First-principles data

ZnSe, complex of nitrogen substituting for selenium and indium substituting for zinc (N_Se–In_Zn), charge state 0, C_3v symmetry
functional: HSE06 at r2SCAN's lattice
average distance between the defect N and its 3 neighbouring Zn atoms in a supercell of 64 lattice sites sampled at a single k-point: 1.998 angstrom